DFT results

At the r2SCAN, calibrated level, Sr₃Fe₂W₂O₁₂ in R3, #146 (element: Fe) shows an isomer shift of ⁵⁷Fe of 0.52 mm/s.
According to r2SCAN, calibrated, CsFeO₂ in P6₃mc, #186 (element: Fe) has an isomer shift of ⁵⁷Fe of 0.35 mm/s.
At the r2SCAN, calibrated level, MnFe₂SiN₄ in P222₁, #17 (element: Fe) shows an isomer shift of ⁵⁷Fe of 0.30 mm/s.
At the r2SCAN, calibrated level, Sr₄Fe₄O₁₁ in P4/mmm, #123 (element: Fe) shows an isomer shift of ⁵⁷Fe of 0.20 mm/s.
At the r2SCAN, calibrated level, TiNbFe₄ in F4̄3m, #216 (element: Fe) shows an isomer shift of ⁵⁷Fe of -0.25 mm/s.